chalcopyrite BeSiN2 was studied in rSCAN (remark: doubtful: it includes the strain energy of another functional's geometry), where its formation enthalpy equals -1.4 eV per atom. Within revTPSS, Mo_Hf in ZrHfCN (P3m1) (1 out of 9) (remark: doubtful: it includes the strain energy of another functional's geometry) is found to have a substitution energy E_sub of 2.2 eV. Within MEAM (force field), Ni3Co (P6_3/mmc) is found to have a V/N of 11 Å3/atom. a (10-10)-oriented ordered Sc0.5Ga0.5N surface (R-3m) (3.6 Å thick film) was studied in DFT-LDA (remark: doubtful: it includes the strain energy of another functional's geometry), where its surface energy γ equals 2.1 J/m^2. Li4SrSe2Br2 (P4/mmm) was studied in GGA-PBEsol, where its cell length a equals 4.509 Å and its unit-cell parameter c equals 11.16 Å. The (100) surface of KLiZnS2 (I-4m2) (3.9 Å film) was studied in GGA-PBE, where its calculated lowest direct bandgap equals 2.672 eV. Neutral V_Si in alpha-quartz SiO2 (P3_221) (O-rich case, periodic cell with 27 atoms) was studied in r²SCAN+D3(BJ)-ATM (remark: doubtful: it includes the strain energy of another functional's geometry), where its formation enthalpy equals 7.8 eV. Within PBEsol+U, a neutral Sr vacancy (12-fold site) in Ruddlesden–Popper Sr3Ti2O7 (I4/mmm) (24-atom cell) (remark: doubtful: the moment doesn't fit the electron count, so bands are partly filled on this k-mesh) is found to have a total spin moment per cell of 1.711 Bohr magnetons and a maximum atom-resolved spin moment of 0.367 Bohr magnetons. Within DFT-LDA, PtNi5 (Pmmm) is found to have a density of electronic states g(E) within roughly 0.2 eV on either side of the Fermi level of 1.736 states/eV per atom, a spin polarization ratio near the Fermi energy of -74.81 % and a maximum atom-resolved spin moment of 0.673 Bohr magnetons. a (100)-oriented ordered PbS0.5Se0.5 surface (P4/nmm) (4.3 Å thick film) was studied in r2SCAN meta-GGA, where its surface energy γ equals 0.2 J/m^2. a (100)-oriented MnSeO3 surface (Pnma) (9.0 Å thick film) was studied in DFT-LDA (remark: not the ground state; doubtful: it includes the strain energy of another functional's geometry), where its surface energy γ equals 0.7 J/m^2. Within GGA-PBEsol, the (110) surface of Ti (Fm-3m) (5.7 Å film) is found to have a density of electronic states g(E) within roughly 0.2 eV on either side of the Fermi level of 1.878 states/eV per atom. A neutral Ag-on-Sn antisite in Ag4In2SnSb (Pmm2) (32-atom cell) was studied in GGA-PBE, where its density of electronic states g(E) within roughly 0.4 eV on either side of the Fermi level equals 0.366 states/eV per atom. Within GGA-PBE, a (110)-oriented Sn surface (Fm-3m) (3.4 Å thick film) is found to have a surface energy γ of 0.4 J/m^2. When Sn (I41/amd) is measured, the mean surface energy is 0.68 J/m² (polycrystal). A (001)-cut slab of Bi2Fe2CuAu (around 8 angstroms thick, outermost bismuth swapped out for phosphorus) was studied in GGA-PBE, where its net magnetization equals 1.1 μB per atom. Neutral V_Zn (site 2 of 3) in GaInZn3O6 (R3m) (33-atom simulation cell) was studied in vdW-DF-C09 (remark: doubtful: the moment doesn't fit the electron count, so bands are partly filled on this k-mesh), where its total spin moment per cell equals 1.863 Bohr magnetons and its maximum atom-resolved spin moment equals 0.340 Bohr magnetons.